| compound | space group | system | functional | work function [eV] |
|---|---|---|---|---|
| Al<sub>4</sub>YMg (100) surface | Immm, no. 71 | film thickness 8.9 Å | MS-B86bl | 4.0 |
| V5Mo7 | C2/m | (100) surface, 19.4 Å film | AM05 | 4.2 |
| InPd<sub>2</sub>Zr (110) surface | Fm-3m, no. 225 | film thickness 4.6 Å | DFT (LDA) | 4.2 |
| Ir2Ni | - | (001) film, about 12 Å thick ({110} on the underlying cubic axes) | DFT-PBEsol | 4.8 |